When the Li interstitial (Li(i)) in α-Bi2Se3 is calculated with HSE06, the d_min(Li–Se), q = +1 is 2.74 Å.